DFT results

Compound  Symmetry  System  Method  Result
ZrTiO4  P21  +1.5% uniaxial strain along [010]  LDA  ΔE vs. the undeformed cell 2.105 meV atom⁻¹; uniaxial normal stress (compression negative) 4.506 GPa
SnSi3Ge4  R3m  -2.25% biaxial strain in the (0001) plane, other dimensions held  SevenNet-l3i5 (machine-learned potential)  ΔE vs. the undeformed cell 12.65 meV atom⁻¹; average in-plane normal stress (+ tensile, − compressive) -4.050 GPa